compound, symmetry, case, method, ΔE_sub [eV]
Zn4SSe3, P-43m, "Sb substituting for S, 1 in 4", r²SCAN+rVV10, 3.18
Ti₈CN₄, P-4m2, "hafnium replacing titanium (site 4 of 4), 1/16 substitution", DFT-PBEsol, 0.24